formula	symmetry	case	theory	remark	result
V₂MoAl	Ama2, No. 40	-	PET-MAD-S 1.6 (machine-learned potential)	-	energy of formation -0.24 eV/atom
Sc₄Se₃SCl₄	Fmm2, No. 42	-	r2SCAN+D3(BJ)	-	longest distance from S to its first shell of neighbours 2.598 Å
LaPdAg₂	R3m, No. 160	-	DFT (PBEsol)	-	energy of formation -0.34 eV/atom
La4N2S3	C2/c	-	DFT (r2SCAN)	-	volume 23.8 Å³/atom
Pd₃Au	Pmm2, No. 25	-	hybrid DFT (HSE06)	doubtful: it includes the strain energy of another functional's geometry	energy of formation -0.03 eV/atom
magnesium silicon nitride (MgSiN₂)	I4̄2d, No. 122	under 15 GPa	mBEEF	-	volume 9.8 Å³/atom
CsRb₂InI₆	R3, No. 146	-	DFT (PBEsol)	-	shear modulus (Hill average) 2.77 GPa; Young's modulus (Hill average) 7.56 GPa; elastic constant C11 16.15 GPa; elastic constant C12 10.93 GPa; elastic constant C13 7.92 GPa
Mg₆IrRh₂Cu₃	C2/m, No. 12	under 3 GPa	LDA (VWN)	-	calculated band gap 0.00 eV
SrTe₂O₆	R3, No. 146	-	HSE06+D3	-	calculated band gap 4.64 eV
BaYO₂Cl	P4mm, No. 99	-	PET-MAD-S 1.6+D3(BJ) (machine-learned potential)	-	shear modulus (Hill average) 21.67 GPa; Young's modulus (Hill average) 56.73 GPa; elastic constant C11 98.33 GPa; elastic constant C12 47.99 GPa; elastic constant C13 36.04 GPa; elastic constant C33 47.83 GPa
Cs2Sb2SeTe3	P1	-	DFT (r2SCAN)	-	mean electron mass 0.71 m_e
SrScSn	P4/nmm	-	HSEsol	-	density of states within about 0.2 eV of the Fermi level 1.030 states/eV per atom
MgPdInSn	P3m1	-	PET-MAD-S 1.6 (machine-learned potential)	-	shear modulus (Hill average) 21.34 GPa; Young's modulus (Hill average) 57.20 GPa; elastic constant C11 83.16 GPa; elastic constant C12 44.26 GPa; elastic constant C13 35.30 GPa; elastic constant C33 154.5 GPa
Ga₄AlP₄Sb	Imm2, No. 44	-	MACE-MPA-0 (machine-learned potential)	-	volume 22.4 Å³/atom
LaCuSeTe	R3̄m, No. 166	-	DFT (r2SCAN)	-	calculated smallest direct gap 0.885 eV
GeSi₅C₂	R3m, No. 160	-	PET-MAD-S 1.6 (machine-learned potential)	without LO-TO splitting	top optical phonon 811 cm-1